Task: estimate the MACE-MPA-0 (machine-learned potential) result for Sn2LaTaO6 in C2/m.
Answer: V/N 15.9 A^3/atom